DFT results

A neutral vacancy on the phosphorus sublattice (site 4 of 4) in tetragonal ordered In₀.₅Ga₀.₅P (P4̄m2) (32-atom cell, from the pure elements) was studied in GGA-PBEsol (remark: doubtful: the cell, or its vacuum, may be too small for this result), where its formation energy equals 3.0 eV.
Within HISS+SOC, the (10-11) surface of SrOs2O6 (P-31m) (3.4 Å film) (remark: doubtful: it includes the strain energy of another functional's geometry) is found to have a surface energy of 0.7 J/m².
Within N12, Au substituting for Ru in RuCo2Ni (P4/mmm) (12.5% Au) is found to have a density of states within about 0.4 eV of the Fermi level of 1.477 states/eV per atom, a spin polarisation near the Fermi level of -12.42 %, a net spin moment of the cell of 31.7 μB and a largest spin moment on one atom of 1.423 μB.
A neutral vacancy on the nitrogen sublattice (site 1 of 2) in monoclinic ordered Ga₂.₅Al₀.₅NP₂ (Cm) (36-atom cell, from the pure elements) was studied in r²SCAN, where its formation energy equals 2.3 eV.